We ran DFT-r2SCAN on hexagonal Hf4BiAsP2 in P-6m2 and found that its mean interband ε″ (800–2500 nm) is 37.
When triclinic C20H15N3O2 in P-1 is calculated with r2SCAN+rVV10, the energy above the ground-state hull is 210 meV per atom, the crystal binding energy relative to isolated atoms is 5.31 eV/atom and the theoretical density is 1.42 g cm⁻³.
When wolframite-type MnMoO4 is calculated with r2SCAN+U, the C46 is -23.9 GPa.
When orthorhombic KAmBr3 in Cmcm is calculated with r2SCAN+rVV10, the mean net atomic charge of K from Bader analysis is 0.85 e, the mean net atomic charge of Am from Bader analysis is 1.48 e and the mean net atomic charge of Br from Bader analysis is -0.78 e.
When tetragonal Ba5Y8Mn4O21 in I4/m is calculated with r2SCAN+U, the C11 is 217 GPa, the C12 is 74.5 GPa, the C13 is 65.6 GPa, the C33 is 272 GPa, the C44 is 46.9 GPa and the C66 is 54.5 GPa.
When hexagonal Mg2Cu3Ga in P63/mmc is calculated with DFT-r2SCAN, the volume per atom is 14.5 Å3/atom.
When Sc2MgMnC in P4/mmm is calculated with DFT-r2SCAN, the formation energy per atom is -0.34 eV/atom.
When Cu6MnCm4S10 in P-1 is calculated with DFT-r2SCAN, the calculated Eg^dir is 1.69 eV.